Calculated properties

formula & symmetry & case & method & remark & result \\
\hline
β-Si3N4 & P63/m & As on Si's site, charge +1, no free-carrier scattering, 1e20 defects/cm³, averaged over directions & PBEsol (partly with r2SCAN force constants) + T-matrix and Boltzmann transport & the same calculation in r2SCAN missed its lab check on dopants that give free carriers; the defect's scattering is probably a little low; this method makes the pure crystal's conductivity far too high; a defect's relative effect may be much too large & reduction of the lattice thermal conductivity at 300 K 42 % \\
4H-SiC & P63mc & Mg on C's site, 4H polytype, quasi-cubic (k) C site, charge +2, 2 unpaired electrons, Mg relaxed off the site, no free-carrier scattering, 1e20 defects/cm³, averaged over directions & HSE06 (partly with r2SCAN force constants) + T-matrix and Boltzmann transport & the same calculation in r2SCAN missed its lab check on dopants that give free carriers; the defect's scattering is probably a little low; leaves out scattering by the defect's spin or reorientation; may not be converged in the phonon mesh; from a small supercell, whose images affect the defect strongly & reduction of the lattice thermal conductivity at 300 K 65 %; added thermal resistivity at 300 K 4.0 m K/kW \\
zinc-blende GaP & F$\bar{4}$3m & gallium vacancies, q = -3, n$_{def}$ = 1 × 10²⁰ cm⁻³, no scattering by free carriers & HSE06 (partly with r2SCAN force constants) + T-matrix and Boltzmann transport & the same calculation in r2SCAN missed its lab check on dopants that give free carriers; the defect's scattering is probably a little low; the change in the bonds probably reaches beyond the atoms calculated; from a small supercell, whose images affect the defect strongly; a lower structure may have been missed; this charge state may not be the stable one & reduction of the lattice thermal conductivity at 300 K 71 %; added thermal resistivity at 300 K 22 m K/kW \\
wurtzite BeO & P63mc & C on Be's site, charge +2, no free-carrier scattering, 1e20 defects/cm³, averaged over directions & r2SCAN + T-matrix and Boltzmann transport & this method missed its lab check on dopants that give free carriers; the defect's scattering is probably a little low & reduction of the lattice thermal conductivity at 300 K 50 %; added thermal resistivity at 300 K 2.8 m K/kW \\
α-Al$_{2}$O$_{3}$ & - & As-on-O substitution, direction-averaged, q = -1, n$_{def}$ = 1e20 cm⁻³, carrier-phonon scattering not included & PBEsol (partly with r2SCAN force constants) + T-matrix and Boltzmann transport & the same calculation in r2SCAN missed its lab check on dopants that give free carriers; the defect's scattering is probably a little low & reduction of the lattice thermal conductivity at 300 K 35 %; added thermal resistivity at 300 K 15 m K/kW \\
diamond (C) & - & substitutional Cr, neutral defect with 2 unpaired electrons, concentration 1 × 10²⁰ cm⁻³ & r2SCAN + T-matrix and Boltzmann transport & this method missed its lab check; leaves out scattering by the defect's spin or reorientation & reduction of the lattice thermal conductivity at 300 K 76 %; added thermal resistivity at 300 K 1.3 m K/kW \\
rutile SnO$_{2}$ & P4$_{2}$/mnm & Y-on-Sn substitution, direction-averaged, q = -1, n$_{def}$ = 1e20 cm⁻³, carrier-phonon scattering not included & PBEsol (partly with r2SCAN force constants) + T-matrix and Boltzmann transport & the same calculation in r2SCAN missed its lab check on dopants that give free carriers; the defect's scattering is probably a little low & reduction of the lattice thermal conductivity at 300 K 14 %; added thermal resistivity at 300 K 4.1 m K/kW \\
B3 AlSb & - & Mg-on-Al substitution, q = -1, n$_{def}$ = 1 × 10²⁰ cm⁻³, no scattering by free carriers & r2SCAN + T-matrix and Boltzmann transport & this method missed its lab check on dopants that give free carriers; the defect's scattering is probably a little low & reduction of the lattice thermal conductivity at 300 K 43 %; added thermal resistivity at 300 K 12 m K/kW \\
wurtzite GaN & - & Sb-on-Ga substitution, direction-averaged, q = +2, n$_{def}$ = 1e20 cm⁻³, carrier-phonon scattering not included & HSE06 (partly with r2SCAN force constants) + T-matrix and Boltzmann transport & the same calculation in r2SCAN missed its lab check on dopants that give free carriers; the defect's scattering is probably a little low & reduction of the lattice thermal conductivity at 300 K 36 %; added thermal resistivity at 300 K 2.3 m K/kW \\
2H-AlN & - & S-on-N substitution, direction-averaged, q = +1, n$_{def}$ = 1e20 cm⁻³, carrier-phonon scattering not included & r2SCAN + T-matrix and Boltzmann transport & this method missed its lab check on dopants that give free carriers; the defect's scattering is probably a little low & reduction of the lattice thermal conductivity at 300 K 43 %; added thermal resistivity at 300 K 2.2 m K/kW \\
c-BP & - & Sn-on-B substitution, q = +1, n$_{def}$ = 1 × 10²⁰ cm⁻³, no scattering by free carriers & r2SCAN + T-matrix and Boltzmann transport & this method missed its lab check on dopants that give free carriers & reduction of the lattice thermal conductivity at 300 K 71 %; added thermal resistivity at 300 K 5.2 m K/kW \\
zinc-blende GaAs & - & O-on-As substitution, q = +1, n$_{def}$ = 1 × 10²⁰ cm⁻³, no scattering by free carriers & HSE06 (partly with r2SCAN force constants) + T-matrix and Boltzmann transport & the same calculation in r2SCAN missed its lab check on dopants that give free carriers; the defect's scattering is probably a little low & reduction of the lattice thermal conductivity at 300 K 50 %; added thermal resistivity at 300 K 21 m K/kW \\
cubic AlAs & - & C-on-Al substitution, charge state q = 0, spin S = 1/2, defect density 1×10²⁰ cm⁻³ & PBEsol (partly with r2SCAN force constants) + T-matrix and Boltzmann transport & the same calculation in r2SCAN missed its lab check; leaves out scattering by the defect's spin or reorientation; the change in the bonds probably reaches beyond the atoms calculated; from a small supercell, whose images affect the defect strongly & reduction of the lattice thermal conductivity at 300 K 35 %; added thermal resistivity at 300 K 7.7 m K/kW \\
ZB InP & - & Cd-on-In substitution, q = -1, n$_{def}$ = 1 × 10²⁰ cm⁻³, no scattering by free carriers & HSE06 (partly with r2SCAN force constants) + T-matrix and Boltzmann transport & the same calculation in r2SCAN missed its lab check on dopants that give free carriers; the defect's scattering is probably a little low & reduction of the lattice thermal conductivity at 300 K 30 %; added thermal resistivity at 300 K 6.0 m K/kW \\
zinc-blende InAs & F$\bar{4}$3m & Ti-on-In substitution, q = +1, n$_{def}$ = 1 × 10²⁰ cm⁻³, no scattering by free carriers & r2SCAN + T-matrix and Boltzmann transport & this method missed its lab check on dopants that give free carriers; the defect's scattering is probably a little low; the host's gap nearly or wholly closes in this functional & reduction of the lattice thermal conductivity at 300 K 34 %; added thermal resistivity at 300 K 21 m K/kW \\
rhombohedral ZnInGaO$_{4}$ & R3m & Zr-on-In substitution, ordered structure, charge state +1, phonon-carrier scattering neglected, defect concentration 1×10²⁰ cm⁻³, directionally averaged & r2SCAN + T-matrix and Boltzmann transport & this method missed its lab check on dopants that give free carriers; the defect's scattering is probably a little low; the change in the bonds probably reaches beyond the atoms calculated; the real, disordered material conducts heat much less well; probably a little high, from the phonon mesh & reduction of the lattice thermal conductivity at 300 K 5.0 %; added thermal resistivity at 300 K 2.1 m K/kW \\
zinc-blende ZnSe & F-43m & Be on Zn's site, neutral, 1e20 defects/cm³ & PBEsol (partly with r2SCAN force constants) + T-matrix and Boltzmann transport & the same calculation in r2SCAN missed its lab check; a lower structure may have been missed; this charge state may not be the stable one & reduction of the lattice thermal conductivity at 300 K 13 %; added thermal resistivity at 300 K 8.1 m K/kW \\
alpha-Ga2O3 & R-3c & In on Ga's site, neutral, 1e20 defects/cm³, averaged over directions & r2SCAN + T-matrix and Boltzmann transport & this method missed its lab check & reduction of the lattice thermal conductivity at 300 K 5.3 %; added thermal resistivity at 300 K 3.4 m K/kW \\
diamond-cubic Ge & Fd$\bar{3}$m & Zn interstitial, neutral point defects, number density 1·10²⁰ cm⁻³ & HSE06 (partly with r2SCAN force constants) + T-matrix and Boltzmann transport & the same calculation in r2SCAN missed its lab check; from a small supercell, whose images affect the defect strongly & reduction of the lattice thermal conductivity at 300 K 39 %; added thermal resistivity at 300 K 9.6 m K/kW \\
zinc-blende BAs & - & P-on-As substitution, neutral point defects, number density 1·10²⁰ cm⁻³ & r2SCAN + T-matrix and Boltzmann transport & this method missed its lab check & reduction of the lattice thermal conductivity at 300 K 82 %; added thermal resistivity at 300 K 3.1 m K/kW \\
bixbyite In$_{2}$O$_{3}$ & - & Au-on-In substitution, In position of site symmetry S$_{6}$, defect charge +2, defect density 1E20/cm³, electron-phonon scattering not included & HSE06 (partly with r2SCAN force constants) + T-matrix and Boltzmann transport & the same calculation in r2SCAN missed its lab check on dopants that give free carriers; the defect's scattering is probably a little low & reduction of the lattice thermal conductivity at 300 K 8.5 %; added thermal resistivity at 300 K 7.3 m K/kW \\
zinc-blende Ge$_{0.5}$Si$_{0.5}$ & - & Ca-on-Si substitution, ordered approximant, charge state q = -2, with Ca off-centering, 1 x 10^20 defects per cm³, electron–phonon scattering not included & HSE06 (partly with r2SCAN force constants) + T-matrix and Boltzmann transport & the same calculation in r2SCAN missed its lab check on dopants that give free carriers; from a small supercell, whose images affect the defect strongly; the real, disordered material conducts heat much less well & reduction of the lattice thermal conductivity at 300 K 74 %; added thermal resistivity at 300 K 21 m K/kW \\
Si-I & - & substitutional Li, q = -1, S = 2/2, without phonon–carrier scattering, n$_{def}$ = 1×10²⁰ cm⁻³ & r2SCAN + T-matrix and Boltzmann transport & this method missed its lab check on dopants that give free carriers; leaves out scattering by the defect's spin or reorientation; rough, as its electronic state depends on the k-points; rough, as an atom is too loosely held to be harmonic & reduction of the lattice thermal conductivity at 300 K 73 %; added thermal resistivity at 300 K 17 m K/kW \\
wurtzite ZnO & P63mc & As on O's site, charge -1, no free-carrier scattering, 1e20 defects/cm³, averaged over directions & r2SCAN + T-matrix and Boltzmann transport & this method missed its lab check on dopants that give free carriers; the defect's scattering is probably a little low & reduction of the lattice thermal conductivity at 300 K 42 %; added thermal resistivity at 300 K 15 m K/kW \\